Calculated properties

Calculations on hexafluorobutadiene adsorbed on dried amorphous SiO2, with strained, exposed Si and 1.4 free OH per nm² (coverage 0.69 per nm², reacted: 1 of its C on 1 O, 1 of its C on 1 Si, inserted into a surface bond, and in the surface 1 Si-O bond opened) with HSE06-D3//r2SCAN+rVV10 (remark: the same calculation in r2SCAN+rVV10 missed its lab check; one small patch, and a learned potential made the glass; the surface is metastable, as it has a lower form; other products may be lower) yield an energy of reactive adsorption from the gas phase, negative for exothermic adsorption of -1.98 eV.

Calculations on SiHCl3 adsorbed on Si(100)-(2×1), with one F on each dimer atom (coverage 0.85 per nm², reacted: split into SiHFCl2 (with F from the surface, unbound) and Cl (on Si), 1 Si-Cl bond opened) with rev-vdW-DF2//r2SCAN+rVV10 (remark: not checked against measurements; other products may be lower) yield an energy of reactive adsorption from the gas phase, negative for exothermic adsorption of -0.62 eV.